DFT results

oxidation of SiH₂(GeH₃)–GeH₃ (SiGe model cluster) at the Si–Ge bond by CH3COOOH(aq), one-step oxidation pathway at c_etchant = 1 M, model with 3 additional explicit H₂O | B3LYP-D4/C-PCM (remark: this method missed its lab check; ωB97M-V's barriers for Ge and SiGe are far above those from measured etch rates) | free-energy increase ΔG at 25 °C between the two states identified by ωB97M-V as setting the barrier: 106.7 kJ/mol
reaction of PO(OH)₂-OSi(OH)₃ (phosphosilicate glass model cluster) with liquid water to break the P–O bond, associative mechanism, in pure water, 3 extra water molecules treated explicitly | B3LYP-D4/C-PCM (remark: this method missed its lab check) | free-energy increase ΔG at 25 °C between the two states identified by ωB97M-V as setting the barrier: 158.0 kJ/mol